Calculated properties

La_Ca in monoclinic CaY2ZrAs4 (#10) (sublattice concentration 1/4) was studied in r²SCAN+D3(BJ)-ATM, where its substitution energy equals -0.8 eV.
Within rMS-RPBEl, H_i[0] in cubic Fr2NiF6 (#225) (periodic cell with 36 atoms) is found to have a net spin moment of the cell of 1.002 μB and a largest spin moment on one atom of 0.379 μB.
hexagonal Zr4GaC2P (#187) was studied in DFT-LDA, where its density of states within about 0.4 eV of the Fermi level equals 0.429 states/eV per atom.
Within r2SCAN meta-GGA, the (010) orthorhombic Au6Ag2Ge surface (#65) (7.0-Å-thick slab) is found to have a surface energy of 1.0 J/m².